Calculated properties

When neutral W on the Se site (W_Se) (site 2 of 4) in NbW3Se4Te4 (P3m1) (36-atom simulation cell) is calculated with r2SCAN meta-GGA, the density of states within about 0.4 eV of the Fermi level is 0.337 states/eV per atom. When the hafnium gallium carbide Hf4GaC3 (P63/mmc) is calculated with DFT (PBEsol), the density of states within about 0.4 eV of the Fermi level is 0.201 states/eV per atom.